Within hybrid DFT (HSE06), an N vacancy decorated with 2 F atoms in the interfacial region of SiO2 on the polar faces of GaN (Ga-face GaN(0001)/SiO2, interface no. 1, 1.3 Å on the GaN side) (remark: one site in one model; this method missed its lab check) is found to have a thermodynamic charge transition level ε(+1/-1) referenced to the GaN valence band maximum of 2.79 eV. Within TASK, N replacing O near the interface between an Al2O3 overlayer and GaN(0001) (1.8 Å deep in a-Al2O3 on N-face GaN (000-1), interface 2, 3 Al neighbours) (remark: one site in one model; one charge is only metastable; the glass itself may hold the carrier; the same calculation in HSE06 missed its lab check) is found to have a thermodynamic charge transition level ε(+1/0) referenced to the GaN valence band maximum of -0.26 eV. Within hybrid DFT (HSE06), interstitial H near the interface of Si3N4 on the polar faces of GaN (5.0 Å from interface 1 into the amorphous Si3N4 layer, Ga-polar GaN(0001) in contact with a-Si3N4, +1 charge state bonded to 1 N, -1 charge state bonded to 1 Si) (remark: one site in one model; a metastable level; this method missed its lab check) is found to have a thermodynamic charge transition level ε(0/-1) referenced to the GaN valence band maximum of 1.41 eV, a conduction band minimum of GaN minus the (0/-1) charge transition level of 1.80 eV, an E_t − E_v (0/-1), a-Si3N4 of 1.03 eV and a (0/-1) charge transition level below the CBM of amorphous Si3N4 of 3.42 eV. Within DFT (r2SCAN), interstitial hydrogen close to the interface between Al2SiO5 and GaN(0001) (3.3 Å from interface 2 into the amorphous Al2SiO5 layer, N-polar GaN(000-1) in contact with a-Al2SiO5, +1 charge state bonded to 1 O, -1 charge state bonded to 2 Al) (remark: one site in one model; one charge is only metastable; the same calculation in HSE06 missed its lab check) is found to have a thermodynamic charge transition level ε(+1/0) referenced to the GaN valence band maximum of 4.26 eV.